ordered Sn0.5Si0.5O2 (Cmmm) was studied in GGA-PBEsol, where its hole effective mass mh* harmonically averaged over directions equals 1.375 m_e, its GH equals 129.1 GPa, its VRH Young's modulus equals 328.5 GPa, its Voigt-Reuss-Hill Poisson ratio ν_VRH equals 0.273 and its polycrystalline P-wave velocity equals 8.384 km/s.